Simulation summary

Crystal  Functional  Hf-F distance in the transition state (breaking bond) [Å]  Magnitude of the transition state's imaginary frequency (rigid slab) [cm-1]  Net Bader charge on the adsorbate in the transition state [e]  Zero-point correction to the forward barrier [eV]
the reaction HfF4* → HfF3* + F* on Hf/N-terminated HfN(100)  rev-vdW-DF2  3.81  98  -1.30  -0.02